Simulation summary

Formula, Functional, Result
stepped Rh(211) with one Rh atom at a depth of 4.5 Å replaced by Nb, rev-vdW-DF2, vertical position of Nb above the clean surface's outermost atoms -4.53 Å; off-center displacement of Nb 0.02 Å; distance from the niobium atom to its nearest rhodium neighbor 2.68 Å; Bader effective charge of Nb 1.38 e; largest host-lattice atomic displacement u_max 0.06 Å
Nb_Ru defect 3.0 Å below the Ru(10-10) surface, rev-vdW-DF2, vertical position of Nb above the clean surface's outermost atoms -2.98 Å; off-center displacement of Nb 0.02 Å; distance from the niobium atom to its nearest ruthenium neighbor 2.67 Å; Bader effective charge of Nb 1.21 e; largest host-lattice atomic displacement u_max 0.05 Å